First-principles data

Within collision-limit rate theory on CCSD(T)//ωB97X-D3(BJ), the protonolysis reaction Mo(NH2)2Cl2(g) + NH3(g) → Mo(NH2)3Cl(g) + HCl(g) (remark: the same calculation in ωB97M-V missed its lab check on rates; no saddle was found, and the real rate may be far lower; the pair may be trapped as a complex) is found to have a decadic logarithm of an upper limit on the reaction rate constant in cm³ per molecule per second at 100 °C in the high-pressure limit of -19.7, a decadic logarithm of an upper limit on the reaction rate constant in cm³ per molecule per second at 200 °C in the high-pressure limit of -17.5, a decadic logarithm of an upper limit on the reaction rate constant in cm³ per molecule per second at 300 °C in the high-pressure limit of -16.0 and a decadic logarithm of an upper limit on the reaction rate constant in cm³ per molecule per second at 400 °C in the high-pressure limit of -15.0.

The band of the antisymmetric deformation of SiH3 bonded to Ge (mixed with the antisymmetric deformation of SiH3 bonded to Si; 2 modes per cell) at the reacting site after the step Si2H6(g) → SiH3* + SiH3* (at the two atoms of one dimer (bare Si and bare Ge)) on otherwise H-covered Si(001)-2×1 (2.4 nm² cell) was studied in r²SCAN+rVV10 (remark: not checked against measurements; the product may have lower forms), where its IIR per cell (E ⊥ surface) equals 4.5 km/mol.

Within r²SCAN with HSE06 band edges, lithium at an interstitial site in HfZrO4 (HZO) [Cmmm, no. 65] (remark: the carriers may be the host's own; a lower state may be missing; a further charge may be stable) is found to have a most positive stable charge of 1 e and a minimum stable charge q_min of 0.00 e.

Mn substituting for Ni at the coincidence interface of NiAl(110) with Ta-terminated WC-type TaN(0001) (one solute atom per 1.51 nm², matched at 13:20 surface cells, rotated by 16.1°, TaN strained by 1.5% and -0.6%) was studied in RPBE (remark: the same calculation in r2SCAN missed its lab check; an idealized interface, with no sites tried inside the TaN; the conductor would break within itself first), where its solute-induced change in the work of separation per solute atom in the Rice-Wang model, solute on the TaN side after fracture (negative = embrittling) equals 0.57 eV.